Crystal & Symmetry & Theory & Remark & Result \\
\hline
CaScTiPt2 & I-4m2 & r2SCAN & - & elastic constant (C11) 136 GPa; elastic constant (C12) 90.9 GPa; elastic constant (C13) 89.6 GPa; elastic constant (C33) 149 GPa; elastic constant (C44) 28.3 GPa; elastic constant (C66) 45.0 GPa \\
cubic SnMgLa2 & Fm-3m & r2SCAN & - & mean Bader charge (La) 1.00 e; mean Bader charge (Mg) -0.12 e; mean Bader charge (Sn) -1.87 e \\
Ba2Au3In6 & P-62m & r2SCAN & - & unscreened plasma energy of free electrons 3.46 eV; least unscreened plasma energy over polarisations 2.98 eV; lowest plasmon 10.31 eV; plasmonic quality −ε1/ε2 at 633 nm 0.27; sunlight absorbed by an opaque piece 37 %; daylight through a 10 nm film 26 % \\
orthorhombic In3Mg2La3 & Immm & r2SCAN & - & nearest neighbours (Mg–In) 3.01 Å; nearest neighbours (La–Mg) 3.31 Å; nearest neighbours (La–In) 3.41 Å \\
Na2Mg2RuH8 & Pbam & HSE06 & - & calculated least direct gap 4.27 eV; calculated band gap with spin-orbit coupling 4.20 eV \\
hexagonal AuHf6As2 & P-62m & r2SCAN & - & unscreened plasma energy of free electrons 3.30 eV; least unscreened plasma energy over polarisations 1.97 eV; lowest plasmon 18.05 eV; sunlight absorbed by an opaque piece 45 %; daylight through a 10 nm film 22 %; width of hyperbolic range 0.00 eV \\
tetragonal Sn4Zn3RhSr2 & P-4m2 & r2SCAN & - & nearest neighbours (Zn–Sn) 2.65 Å; nearest neighbours (Rh–Sn) 2.68 Å; nearest neighbours (Sr–Rh) 3.52 Å \\
orthorhombic Zn2Pd2La3Si4 & Immm & r2SCAN & - & plasma frequency 2.62 eV; rms Fermi velocity 3.57 ×10⁵ m/s; resistivity times mean free path 28.5 ×10⁻¹⁶ Ω m²; lowest plasma frequency 2.02 eV; highest plasma frequency 2.89 eV; resistivity times mean free path along best axis 20.2 ×10⁻¹⁶ Ω m² \\
monoclinic ZrCrSe4 & P2/m & r2SCAN+rVV10 & - & magnetisation 0.20 T; spin polarisation at Fermi level 50 % \\
monoclinic MgBi2S4 & C2/m & r2SCAN & - & bulk over shear modulus 2.41; longitudinal sound speed 3.03 km/s; transverse sound speed 1.56 km/s; mean sound speed 1.75 km/s; Debye temperature 180 K; minimum lattice thermal conductivity 0.41 W/(m K) \\
orthorhombic Pt2NiCa2 & Immm & r2SCAN & - & quadrupole coupling size (Ni) 9.09 MHz; highest NQR line (Ni) 4.73 MHz \\
monoclinic Pt3NiFe4 & C2/m & HSE06 & - & calculated band gap 0.00 eV \\
monoclinic LuBa3Sb3 & C2/c & r2SCAN+rVV10 & - & energy of formation -1.29 eV/atom \\
monoclinic C10H18CaCl2F2N2O4 & P2_1 & r2SCAN+rVV10 & - & mean electron mass 10.00 m_e \\
orthorhombic SnScAgS3 & Pnma & r2SCAN & - & mean Bader basin volume (Ag) 18.7 Å³; mean Bader basin volume (Sc) 10.3 Å³; mean Bader basin volume (Sn) 23.6 Å³; mean Bader basin volume (S) 27.6 Å³ \\
Nb2MnIn & P4/mmm & r2SCAN & - & energy of formation 0.02 eV/atom \\
hexagonal Al2In3Hf3 & P-62m & r2SCAN & - & nearest neighbours (Hf–Al) 2.84 Å; nearest neighbours (In–Al) 2.97 Å \\
triclinic Al2Ga3Zn3 & P-1 & r2SCAN & - & states at the Fermi level 0.32 per eV per atom \\
Ba2OF2 & P42/mcm & r2SCAN & - & bulk over shear modulus 2.55; longitudinal sound speed 3.35 km/s; transverse sound speed 1.70 km/s; mean sound speed 1.91 km/s; Debye temperature 195 K; minimum lattice thermal conductivity 0.44 W/(m K) \\
trigonal Ga2TlCsI8 & P-3 & r2SCAN+rVV10 & - & field gradient Vzz (Cs) 0.78 ×10²¹ V/m²; field gradient's asymmetry (Cs) 0.00; quadrupole coupling size (Cs) 0.065 MHz; highest NQR line (Cs) 0.014 MHz; field gradient Vzz (Tl) -4.10 ×10²¹ V/m²; field gradient's asymmetry (Tl) 0.00 \\
tetragonal Sc4Ca2As3O2 & I4/mmm & r2SCAN & - & electrons per atom (filled shells, O 2p) 5.0; band centre from the Fermi level (filled shells, O 2p) -6.39 eV \\
monoclinic C8H9F8N4NiP & C2/c & r2SCAN+rVV10 & - & hole mass (along b) 15 m_e; hole mass (along a) 22 m_e \\
monoclinic FeNiSi2O6 & C2/c & r2SCAN+U & - & mean electron mass 12.00 m_e \\
CsTmZnS3 & Cmcm & r2SCAN+rVV10 & 4f levels left out & energy above hull 0.0 meV/atom; density 4.93 g/cm³ \\
triclinic Sr2NiSe3O9 & P-1 & r2SCAN+U & - & bulk modulus 49 GPa \\
CoSbS2 & R-3m & r2SCAN & - & permittivity at 633 nm (ε1) 1.9; permittivity at 633 nm (ε2) 17 \\
PbAl4O7 & Pmn21 & r2SCAN shifted to the HSE06 gap + spin-orbit coupling & - & refractive index at long wavelengths 1.74; electronic permittivity 3.03; refractive index at 589 nm 1.77; birefringence at long wavelengths 0.021; birefringence at 589 nm 0.024; Abbe number 35 \\
monoclinic InGeTe3 & P2_1/m & r2SCAN+rVV10 & - & resistivity times mean free path along worst axis 82.5 ×10⁻¹⁶ Ω m² \\
orthorhombic ZnY6Se4 & Cmcm & r2SCAN+rVV10 & - & field gradient Vzz (Zn) -0.93 ×10²¹ V/m²; field gradient's asymmetry (Zn) 0.71; quadrupole coupling size (Zn) 2.74 MHz; highest NQR line (Zn) 0.760 MHz \\
Sc2MgZn5 & Amm2 & r2SCAN & - & mean Bader basin volume (Sc) 12.2 Å³; mean Bader basin volume (Mg) 6.4 Å³; mean Bader basin volume (Zn) 20.9 Å³ \\
tetragonal Sc2Ba3O5I2 & I4/mmm & r2SCAN+rVV10 shifted to the HSE06 gap & - & refractive index at long wavelengths 2.03; electronic permittivity 4.11; refractive index at 589 nm 2.07; birefringence at long wavelengths 0.019; birefringence at 589 nm 0.022; Abbe number 31 \\
trigonal Mo2CeKO8 & P-3m1 & r2SCAN+U & - & site moments (Ce) 0.95 μB \\